Task: estimate the PBE0-D3(BJ)//ωB97X-D3(BJ) result for the gas-phase ion-pair formation e⁻ + AlHMeCl → AlHMe⁺ + Cl⁻ + e⁻ (remark: not checked against measurements).
Answer: thermochemical threshold energy at 0 K 8.24 eV

Q: What does B3LYP-D4/C-PCM give for the second transition state in the aqueous oxidation of the Si-Sn bond of SiF3-SnH3 (a cluster model of SiGeSn) by peracetic acid (3 further explicit waters, etchant at 1 mol/L, multistep oxidation; at this point: Sn-O forms, Si-Sn breaks, O-O breaks and 2 H transfers)?
A: The Si-Sn distance (bond to the leaving group) is 2.660 Å and the magnitude of the imaginary frequency is 387 cm-1.